Calculated properties

* ScZrMn2Si2 (P21/c): r2SCAN shear modulus 86 GPa, Young's modulus 204 GPa
* Na3AcBi2Se6 (C2/m): r²SCAN+rVV10 shear modulus 22 GPa, Young's modulus 56 GPa
* Ba2CoO4 (P21/c): r2SCAN shear modulus 31 GPa, Young's modulus 81 GPa
* calcite-type barium carbonate: r2SCAN shear modulus 11 GPa, Young's modulus 31 GPa